compound; case; theory; remark; C_Q (e²qQ/h) of ⁶⁷Zn [MHz]
amorphous multicomponent oxide with In, Ga and Zn cations in a mole ratio of 4:2:3; "Zn atom (bonded to 4 O; 3.06 Å from the defect) at an O vacancy (charge +2; the missing O was bonded to 3 In; nearest metals In at 2.3 Å, In at 2.4 Å, In at 2.7 Å, Ga at 3.0 Å and Zn at 3.1 Å)"; LAK on r2SCAN geometries; "such values missed their lab check; a learned potential made the glass; includes a lasting rearrangement of the glass"; 23.3
non-crystalline In-Zn oxide of metal composition In:Zn = 1:3; "Zn atom (bonded to 4 O; 3.99 Å from the defect) at an O vacancy holding one H (charge -1; as H on metal; the missing O was bonded to 1 In and 3 Zn; nearest metals Zn at 1.5 Å, Zn at 2.0 Å, Zn at 2.1 Å, In at 2.1 Å and In at 3.5 Å)"; LAK on r2SCAN geometries; "such values missed their lab check; a learned potential made the glass; it may ionize in a larger cell; metals trap two of the electrons, and in HSE06 such forms are almost never as stable as charge +1; the sign means little, as η is near 1"; 12.3
amorphous In-Zn oxide (In:Zn = 1:5); "Zn atom (bonded to 4 O; 2.57 Å from the defect) at interstitial H (charge -1; as a hydroxyl; nearest metals In at 2.3 Å, Zn at 2.4 Å, Zn at 2.5 Å, Zn at 2.5 Å and Zn at 2.6 Å)"; HSE06 on r2SCAN geometries; "such values missed their lab check; a learned potential made the glass; metals trap two of the electrons, and in HSE06 such forms are almost never as stable as charge +1"; -21.5
amorphous InGaZnO4 of low density (4.75 g/cm³); "Zn atom (bonded to 4 O; 3.39 Å from the defect) at an O vacancy holding one H (charge +1; as H on metal; the missing O was bonded to 3 In; nearest metals In at 1.9 Å, In at 2.1 Å, In at 2.1 Å, Zn at 3.2 Å and Zn at 3.4 Å)"; LAK on r2SCAN geometries; "such values missed their lab check; a learned potential made the glass"; -5.8